DFT results

La$_6$IrNi in P$\bar{1}$ by SG4 → DOS near E$_F$ (about ±0.4 eV) 1.285 states/eV per atom
Ba$_3$SrSb$_4$O$_{14}$ in Amm2 by PBEsol → volume 14.7 Å3/atom